Simulation summary

Within r2SCAN meta-GGA, a (001) film of YRuSn2 (about 11 Å thick (on the ordered crystal's own axes), with Ga for the outermost Sn) is found to have an electronic density of states near the Fermi level (within about 0.2 eV) of 0.596 states/eV per atom.
Within PET-MAD-S 1.6 (machine-learned potential), Cs4Pb2Cl4IBr3 [No. 38] is found to have a mean atomic volume of 42.2 Å³ per atom.
Within SevenNet-l3i5 (machine-learned potential), a neutral vacancy on the Pt sublattice (site 1 of 2) in Y4RuPt3 [No. 123] (32-atom cell, chemical potentials of the pure elements) is found to have a formation energy of 1.85 eV.
Sc3PdGa2 [P4/mmm] was studied in OFR2, where its mean atomic volume equals 18.1 Å³ per atom.